DFT results

formula & system & functional & remark & built-in bias from the top-minus-bottom electron barrier difference at zero electric displacement [V] \\
\hline
short-circuited Mo(110)/wurtzite Al₀.₆₇Sc₀.₃₃N(0001)/Mo(110) capacitor & 8 cation planes thick, ordered alloy with zigzag chains of the rarer cation, bcc Mo strained to fit the film, abrupt single-domain model, with 1/3 N removed for each outermost cation at its top interface & LDA on r2SCAN+rVV10 geometries & not checked against measurements; such voltages were far off in lab checks, mostly with the wrong sign & -0.31 \\
a shorted capacitor of polar (Pca21) Hf0.5Zr0.5O2 (111) between Pt(111) electrodes & 6 cation planes thick, ordered alloy, fcc Pt strained to fit the film, abrupt single-domain model, polarization counted from cubic fluorite, with 1/2 O added for each outermost cation at its top interface & PBEsol on r2SCAN+rVV10 geometries & not checked against measurements; an electrode reconstructed; such voltages were far off in lab checks, mostly with the wrong sign & 0.73 \\
short-circuited Rh(111)/Hf₀.₅Zr₀.₅O₂(111)/Rh(111) capacitor with the film in the ferroelectric Pca2_1 phase & 6 cation planes thick, ordered alloy, fcc Rh strained to fit the film, abrupt single-domain model, polarization counted from cubic fluorite, with 1/2 O added and 1/2 H added for each outermost cation at its top interface & TASK on r2SCAN+rVV10 geometries & not checked against measurements; such voltages were far off in lab checks, mostly with the wrong sign & 0.23 \\